Simulation summary

With DFT-PBE, we obtain for ordered Cd0.5Hg0.5Se (P-4m2) an average volume per atom of 30.2 A^3/atom.